{"compound": "Ni9Fe2Mn", "space_group": "P-3m1", "system": "ε_[11-20] = +1.5%, uniaxial", "method": "DFT (PBEsol)", "mean atomic volume [Å3/atom]": 10.7}
{"compound": "ZnCdSSe", "space_group": "Pmm2", "system": "+2.25% biaxial (100) strain at constant perpendicular cell length", "method": "DFT (PBEsol)", "lowest q = 0 optical phonon frequency ν_opt (minus sign if imaginary) [cm^-1]": 62.25}